* CoAl in Pm-3m, carbon atoms inserted at random interstitial positions, concentration of 6.1 per 100 lattice sites, magnetic moments initialized parallel, no lattice vibrations, isotropic average, spin-up and spin-down channels conducting in parallel: PBEsol + Kubo-Greenwood (remark: not checked against measurements; spin mixing could raise it; functionals differ widely on it; not fully relaxed) electrical resistivity in the T → 0 limit 104 μΩ cm, residual electrical resistivity normalized by defect concentration 17 μΩ cm per % of sites
* clean Si(001)-2×1 with rebonded SB steps, reaction SbH3(g) → SbH2* + H* (dissociative adsorption) at the two atoms of the upper terrace's last dimer (bare Si and bare Si), 4.73 nm² cell: RPBE//r2SCAN+rVV10 (remark: not checked against measurements; the steps were kept buckled, though a level form with spins is lower in some methods) reaction energy ΔE, separated reactants → product -1.95 eV
* BiSbTe3 in P2/m, interstitial Zn, ordered structure, atoms exchanged with the bulk elements: r2SCAN+rVV10 with HSE06 band edges (remark: an unsure finite-size correction; a lower state may be missing; not checked against measurements) formation energy ΔEf with the Fermi level at the center of the bandgap 0.21 eV, stable charge state q at midgap EF 2 e
* α-PdCl2(110) slab, reaction PdH* + Cl* + H2(g) → PdH2* + HCl(g) at a top Pd atom (originally bonded to 4 Cl), 1.55 nm² surface cell: rev-vdW-DF2//r2SCAN+rVV10 (remark: not checked against measurements; a state may be metastable) energy change on ligand uptake 0.78 eV
* fluorine-modified α-MoO3(010) (5.4 O/nm² of the bare surface replaced, each by 2 F), reaction O(surface) + 2 HF(g) → 2 F(surface) + H2O(g), 1.29 nm² surface cell: rev-vdW-DF2//r2SCAN+rVV10 (remark: not checked against measurements; a rebuilt layer, which a real surface needn't reach; the slab may be too thin) mean ΔE_rxn from 3.1 nm⁻² up to this coverage -0.36 eV
* dissociation of BHN(C(CH3)(NCH3))(CH3)* into Me-amd* and BH* on Co(0001), Me-amd: N,N'-dimethylacetamidinate: rev-vdW-DF2 (remark: this method missed its lab check) activation barrier relative to the adsorbed reactant 0.90 eV
* Cu in Fm-3m, large two-dimensional adatom island on the (110) face, unreconstructed, Wulff construction at 0 K using steps along [1-10], [1-12] and [001]: LDA on rescaled PBEsol geometries (remark: the same calculation in r2SCAN+rVV10 missed its lab check; not converged with the slab's thickness or the k-mesh; sensitive to numerical error, as the lowest step costs so little) island aspect ratio (maximum width/minimum width) 13.71, L_step/L_total for island edges along [1-12] 2 %, L_step/L_total for island edges along [001] 5 %
* elementary step Si3H8* → SiH3SiH2SiH2* + H* on the Si termination of tetragonal MoSi2(112) at 6.5 nm⁻² Br precoverage, surface cell area 1.24 nm²: rev-vdW-DF2 (remark: this method missed its lab check on clean surfaces' barriers; the layer has a lower arrangement that the search missed; the surface itself rearranges; the layer rearranges into a higher form than its reference, and a lower one may exist; it binds differently on the clean surface) ΔEa,app (covered − clean), with gas-phase reference states 0.92 eV
* beta-Si3N4, Ir on the Si site, charge -1, spin 1, about Cs symmetry, nucleus: Ir with 5 N at 1.94 to 2.51 Å, part of the defect and with the most spin: PBEsol on HSE06 geometries (remark: transition-metal guests' couplings missed their lab check; the ground state is unsure; much of the isotropic part may be the PAW potential's error; the PAW potential made test molecules' isotropic parts too large; the orbital term is left out, and may be large; the isotropic part lacks core polarization) ¹⁹³Ir isotropic hyperfine coupling constant A_iso -34.9 MHz
* clean (111) surface of Cu2O, Si atom (in Cl2HSi; bonded to H and 2 Cl, and to O of the surface) of reacted SiHCl3 (split into Cl2HSi (on Cu and O) and Cl (on Cu)), adsorption density 0.81 nm⁻²: HSE06 ΔSCF on r2SCAN+rVV10 geometries (remark: its lab check passed, but had no case like this; another termination may be more stable; the surface is metastable, as it has a lower form; includes a rearrangement of the slab; other products may be lower; less sure, as electrons probably drifted into a level that the hole pulls down) binding energy Eb of the silicon 2p3/2 level with respect to the vacuum level of the surface without adsorbates (calibrated to one measured line) 108.28 eV
* Si–O bond breaking in SiF3-OHf(OH)3 (a cluster representing hafnium silicate) via H3O⁺-assisted hydrolysis in water, 1 M etchant, 3 more waters treated explicitly, associative channel: ωB97M-V/C-PCM//B3LYP-D4 (remark: this method missed its lab check; includes the metal's uptake of water; the metal may hold too few waters; forms with a further bridge, which can be much lower, were left out) ΔGRC relative to isolated reactants (T = 25 °C) -72.0 kJ mol⁻¹, Gibbs free energy of the first transition state (Si-O bond formation and H transfer) relative to the separated reactants at 25 °C -44.2 kJ mol⁻¹, Gibbs energy change from the separated reactants to the first intermediate (adduct) at 25 °C -53.1 kJ mol⁻¹, Gibbs free energy of TS2 (2 H transfers) relative to the separated reactants at 25 °C -12.4 kJ mol⁻¹, second-intermediate free energy referenced to the free reactants (adduct, 25 °C) -45.3 kJ mol⁻¹, G_rel of the 3rd TS (Si-O bond-breaking step, T = 25 °C, zero at isolated reactants) -37.4 kJ mol⁻¹
* amorphous gallium zinc oxide (1:2 Ga:Zn) with one O replaced by Cl, fourfold O site in the pristine host with Ga at 1.85 Å and Zn at 2.01, 2.01 and 2.10 Å, EF = EC, ½Cl2 and ½O2 as references: HISS (remark: a learned potential made the glass; not checked against measurements; one site in one model; may include the glass's own relaxation; the ion has left its site, so it's more like an interstitial near a neutral vacancy) formation energy in charge state -1 2.06 eV
* CaAu2 in Imma: r2SCAN (remark: not checked against measurements) ballistic conductance per unit area across the (001) plane 0.484 ×10¹⁵ S/m², ballistic conductance per unit area across the (100) plane 0.522 ×10¹⁵ S/m², ballistic conductance per unit area across the (010) plane 0.371 ×10¹⁵ S/m², ballistic conductance per unit area across the (110) plane 0.514 ×10¹⁵ S/m², ballistic conductance per unit area across the (101) plane 0.518 ×10¹⁵ S/m², ballistic conductance per unit area across the (011) plane 0.432 ×10¹⁵ S/m²
* amorphous Ga-Zn oxide (Ga:Zn = 1:5), O atom (neighbours Zn at 1.95 Å (which has 4 O), Zn at 1.95 Å (4 O), Zn at 1.98 Å (4 O), Zn at 2.06 Å (5 O)), defect-free, quenched sample 2, 1 eV broadening, energy scale calibrated to ZnO's measured peak: r2SCAN with half a core hole (remark: such values missed their lab check; a learned potential made the glass) photon energy at which the O K-edge absorption cross section first reaches 0.25 Mb 531.86 eV, centre of gravity of the oxygen K-edge X-ray absorption spectrum over 528–548 eV 538.90 eV, photon energy of the 1st of 3 absorption maxima at the oxygen K edge 534.6 eV, energy of the 2nd of 3 peaks in the O K-edge XANES 537.3 eV, position of the 3rd of 3 oxygen K-edge X-ray absorption peaks 541.9 eV
* alpha-Al2O3, interstitial Fe, defect conc. 1E20/cm3, q = +1, 3 unpaired e⁻, directional avg., excl. free-carrier scattering: HSE06 (partly with r2SCAN force constants) + T-matrix and Boltzmann transport (remark: the same calculation in r2SCAN missed its lab check on dopants that give free carriers; the defect's scattering is probably a little low; leaves out scattering by the defect's spin or reorientation) lattice thermal conductivity reduction at 300 K 28 %, increase in inverse thermal conductivity at 300 K 10 m K/kW
* amorphous GaZnO_x (Ga/Zn = 2/1), Ga atom (bonded to 4 O; 3.89 Å from the defect) at interstitial H (charge -1; as a hydroxyl; nearest metals Ga at 2.3 Å, Zn at 2.4 Å, Ga at 2.5 Å, Ga at 2.5 Å and Zn at 2.7 Å): LAK on r2SCAN geometries (remark: such values missed their lab check; a learned potential made the glass; metals trap two of the electrons; includes a lasting rearrangement of the glass) quadrupole interaction constant C_Q of the ⁷¹Ga nucleus -20.6 MHz